BEEF-vdW predicts that Zr2V2C3Si [Imm2] has a density of states within about 0.2 eV of the Fermi level of 0.469 states/eV per atom.
PBEsol predicts that Na1 O2 Sb1 [C2/c] (remark: doubtful) has a mean electronic relative permittivity of 4.686 and a long-wavelength refractive index (mean over directions) of 2.165.
rVV10 gives HfSn2Se6 [C2/m] (on the lattice of TiSn2Se6) a density of states within about 0.2 eV of the Fermi level of 0.206 states/eV per atom.
HSE06 predicts that Cl6 Cs1 Ir1 Rb2 [I4/m] has a calculated smallest direct gap of 3.788 eV.